First-principles data

amorphous indium gallium zinc oxide (In:Ga:Zn = 1:4:1 in atomic ratio) with interstitial chlorine
functional: r2SCAN
remark: a learned potential made the glass; not checked against measurements; a lower hop is often missed; one hop doesn't show how mobile it is
SD of the lowest hop barrier over sites, Cl hopping at charge -1: 0.58 eV

interstitial O in amorphous Ga-Zn oxide (Ga:Zn = 1:1)
functional: HISS
remark: a learned potential made the glass; not checked against measurements; a lower hop is often missed
standard deviation over sites of the lowest single-hop barrier (charge -2, the spare oxide ion moves on): 0.44 eV

F on O's site in amorphous In-Ga-Zn oxide (In:Ga:Zn = 3:1:2)
functional: HISS
remark: a learned potential made the glass; not checked against measurements; a lower hop is often missed; one hop doesn't show how mobile it is; the sites that gave a value needn't be typical
SD of the lowest hop barrier over sites, F hopping at charge +1: 0.58 eV

interstitial F in amorphous In-Zn-O with an In/Zn atomic ratio of 1/2
functional: r2SCAN
remark: a learned potential made the glass; not checked against measurements; a lower hop is often missed; one hop doesn't show how mobile it is
SD of the lowest hop barrier over sites, F hopping at charge -1: 0.38 eV

F on O's site in amorphous InGaZnO4 of low density (4.75 g/cm³)
functional: r2SCAN
remark: a learned potential made the glass; not checked against measurements; a lower hop is often missed; one hop doesn't show how mobile it is
SD of the lowest hop barrier over sites, F hopping at charge +1: 0.44 eV

interstitial O in amorphous In-Ga-O with an In/Ga atomic ratio of 1/1
functional: r2SCAN
remark: a learned potential made the glass; not checked against measurements; it may sooner change its charge at most sites; a lower hop is often missed
standard deviation over sites of the lowest single-hop barrier (charge 0, the O-O bond passes to another pair of O): 0.23 eV

V_O+H complex in a-InScO with In:Sc = 5:1
functional: HSE06 (relaxed in HSE06)
remark: a learned potential made the glass; not checked against measurements; in r2SCAN it would probably ionise first at some sites
standard deviation over sites of the lowest single-hop barrier, charge +1, from H on metal to a hydroxyl: 0.29 eV

V_O+H complex in a-InLaO with In:La = 5:1
functional: DD-PBE0
remark: a learned potential made the glass; not checked against measurements; in r2SCAN it would probably ionise first at some sites
standard deviation over sites of the lowest single-hop barrier, charge +1, from H on metal to a hydroxyl: 0.33 eV
standard deviation over sites of the lowest single-hop migration barrier for H moving between metal atoms, charge state +1: 0.43 eV

amorphous indium gallium zinc oxide (In:Ga:Zn = 2:1:1 in atomic ratio) with interstitial fluorine
functional: HISS
remark: a learned potential made the glass; not checked against measurements; a lower hop is often missed; one hop doesn't show how mobile it is
SD of the lowest hop barrier over sites, F hopping at charge -1: 0.41 eV

interstitial H in amorphous In-Hf-O with an In/Hf atomic ratio of 5/1
functional: DD-PBE0
remark: a learned potential made the glass; not checked against measurements; only 7 of 18 sites gave a value; in r2SCAN it would probably ionise first at some sites; a larger cell would probably lower r2SCAN's barrier at some sites
standard deviation over sites of the lowest single-hop barrier, charge -1, from H on metal to a hydroxyl: 0.28 eV

oxygen vacancy in amorphous indium–tungsten oxide (In:W atomic ratio 5:1)
functional: HSE06
remark: a learned potential made the glass; not checked against measurements
standard deviation over sites of the lowest single-hop vacancy migration barrier, charge +2: 0.40 eV

substitutional F on the O site in amorphous In-Ga-O (In:Ga = 1:5)
functional: DD-PBE0
remark: a learned potential made the glass; not checked against measurements; a lower hop is often missed; one hop doesn't show how mobile it is
SD of the lowest hop barrier over sites, F hopping at charge +1: 0.66 eV

interstitial O in amorphous Ga-Zn-O with an Ga/Zn atomic ratio of 1/2
functional: r2SCAN
remark: a learned potential made the glass; not checked against measurements; it may sooner change its charge at some sites; a lower hop is often missed
standard deviation over sites of the lowest single-hop barrier (charge -2, the spare oxide ion moves on): 0.32 eV

interstitial H in amorphous In-Ge-O with an In/Ge atomic ratio of 5/1
functional: r2SCAN
remark: a learned potential made the glass; not checked against measurements; in r2SCAN it would probably ionise first at some sites
standard deviation over sites of the lowest single-hop migration barrier for H moving between metal atoms, charge state -1: 0.27 eV

F on O's site in amorphous In-Ga-Zn oxide (In:Ga:Zn = 5:1:6)
functional: HISS
remark: a learned potential made the glass; not checked against measurements; a lower hop is often missed; one hop doesn't show how mobile it is
SD of the lowest hop barrier over sites, F hopping at charge +1: 0.63 eV